Crystal, Symmetry, Case, Functional, Remark, Formation energy E_f [eV]
Ba₂Pt₃CuGe₄, "P-4m2, No. 115", "neutral antisite germanium on the platinum sublattice (5-fold site), 30-atom cell, from the pure elements", r²SCAN+SOC, doubtful: it includes the strain energy of another functional's geometry, 0.91